DFT results

When TiSi3C4 (010) in Cm (7.8 Å thin film) is calculated with HSE06 hybrid DFT, the computed direct band gap is 1.872 eV.

We ran HSE06 hybrid DFT on Y3Co2 in P-3m1 and found that its computed VBM–CBM gap is 0.00 eV.

When a neutral tellurium antisite on the zinc site (TeZn) (next to 4 S) in Zn2Cd3S4Te in Imm2 (supercell of 30 atoms) is calculated with DD-r2SCANH, the computed largest energy gap near the Fermi level is 2.015 eV and the computed energy separation between the highest filled and lowest empty states is 2.015 eV.

When CsPSSe2 in Immm is calculated with r2SCAN meta-GGA, the lattice constant a is 7.439 Å, the unit cell dimension b is 9.351 Å and the lattice parameter c is 9.796 Å.

When Al5As2Sb3 in R3m is calculated with HISS, the computed direct band gap is 1.617 eV.

We ran r2SCAN+D3(BJ) on a two-dimensional crystal of AcSbOSe2 in P4/nmm (1-layer) and found that its formation enthalpy is -1.80 eV/atom.

We ran r2SCANh on Ga2AsSb in Cm and found that its computed largest energy gap near the Fermi level is 0.293 eV and its computed energy separation between the highest filled and lowest empty states is 0.293 eV. Measurements on GaAs0.5Sb0.5 (alloy, F-43m) find a band gap of 0.81 eV.

We ran HSE06 hybrid DFT on Ga3Mn8Ge in Amm2 and found that its density of states within about 0.4 eV of the Fermi energy is 0.271 states/eV per atom, its DOS spin polarization near EF is -8.84 % and its maximum local spin moment is 4.195 Bohr magnetons.

When In8Ag3CuAu2 in P1 is calculated with MACE-MPA-0 (machine-learned potential), the V/N is 22.8 Å^3/atom.

We ran DFT (PBEsol) on Pd8Gd3LaCd4 in Pm-3m and found that its formation enthalpy is -0.65 eV/atom.

When Pt2B in Pnnm is calculated with PET-OMat-S (machine-learned potential), the lowest zone-centre optic mode frequency (negative when imaginary) is 73.40 cm⁻¹.

We ran r2SCAN meta-GGA on Ga4InPSb4 (11-20) in R3m (8.6 Å thin film) and found that its computed VBM–CBM gap is 0.92 eV.